Calculated properties

ordered NbTe1.25S0.75 (Cm, #8) by rVV10 -> volume 25.3 Å³/atom
CuSe4V2 (C2/m, #12) by r2SCAN meta-GGA -> volume 18.0 Å³/atom
Al2GaGeRhSc3Sn (Ima2, #46) by PET-MAD-S 1.6 (machine-learned potential) -> volume 18.4 Å³/atom
fluorine (Fmmm, #69), under an applied pressure of 4 GPa by DFT-LDA -> volume 9.7 Å³/atom